Calculations on the trigonal Zr7C4O2N2 (0001) surface (P-3m1) with DFT (r2SCAN) yield a surface energy per unit area of 0.0 J/m².
Calculations on hexagonal NbTa2B6 (P6/mmm) with DFT-PBEsol yield a calculated density of 10.59 g/cm3, an E_hull (compound itself excluded from the hull) of 20 meV per atom and a DOS at the Fermi level of 0.35 per eV per atom.